Simulation summary

Q: What does PBEsol ΔSCF on r2SCAN geometries give for the S_O–V_O center in baddeleyite-type hafnia (charge -2, on the O site with 3 Hf at 2.04 to 2.14 Å, atom: S with 4 Hf at 2.39 to 2.50 Å and 6 O at 2.54 to 3.04 Å, part of the defect) (remark: such values missed their lab check, which had only other elements)?
A: The core-level S 2p binding-energy shift (relative to S on O's site at charge 0) is -0.29 eV.